DFT results

TM gives Ba2Sr2Se3Te in I4/mmm (at 8 GPa) (remark: doubtful) a hole conductivity effective mass (directional harmonic mean) of 0.382 m_0.
HSE06+D3 predicts that C22H12S4 in P-1 (under 1 GPa) (remark: doubtful: two programs disagree under rVV10) has a hole conductivity effective mass (directional harmonic mean) of 3.450 m_0.
r2SCAN predicts that NaHSe in Cc (remark: doubtful: it relaxed to a cell whose proportions differ from the given one's by over 8%) has a hole conductivity effective mass (directional harmonic mean) of 1.432 m_0 and a median energy of optical transitions of 7.534 eV.
MS0 gives Al8P7As in Fmm2 (remark: doubtful) a hole conductivity effective mass (directional harmonic mean) of 0.378 m_0.
r2SCAN predicts that Ba2LuTaO6 in P4/mmm (remark: doubtful) has a hole conductivity effective mass (directional harmonic mean) of 0.792 m_0.
mBEEF gives NaClF in I4/mmm a hole conductivity effective mass (directional harmonic mean) of 1.911 m_0.
PBEsol predicts that R-Nb2O5 in C2/m (-1.2% uniaxial strain parallel to [001]) has a hole conductivity effective mass (directional harmonic mean) of 1.932 m_0, an energy relative to the unstrained structure of 1.573 meV per atom and a tension-positive uniaxial stress of -2.995 GPa.
LDA gives Ru2As3P in Pm a hole conductivity effective mass (directional harmonic mean) of 0.262 m_0.
mBJ predicts that LaSc3O6 in Imm2 has a hole conductivity effective mass (directional harmonic mean) of 1.408 m_0.
MGGAC gives C26H18Se2 in P-1 (under 2 GPa) (remark: doubtful) a hole conductivity effective mass (directional harmonic mean) of 2.863 m_0.
GLLB-SC gives Pb5CdSe3Te3 in P3m1 a hole conductivity effective mass (directional harmonic mean) of 0.242 m_0.
r2SCAN gives C2H7N3S2 in P-1 (remark: doubtful) a hole conductivity effective mass (directional harmonic mean) of 3.838 m_0.
mBJ predicts that CaB4O7 in Cmcm (+2.4% (001) biaxial strain) has a hole conductivity effective mass (directional harmonic mean) of 3.422 m_0.
PBEsol predicts that KInP2S7 in C2 (under 0.5 GPa) has a hole conductivity effective mass (directional harmonic mean) of 1.046 m_0.
r2SCAN predicts that AuAlSiSe4 in I-4 has a hole conductivity effective mass (directional harmonic mean) of 0.996 m_0.
PBEsol predicts that SnGe2SiO8 in Cmmm (+0.8% uniaxial strain parallel to [010]) has a hole conductivity effective mass (directional harmonic mean) of 1.400 m_0, an energy relative to the unstrained structure of 0.672 meV per atom and a tension-positive uniaxial stress of 3.261 GPa.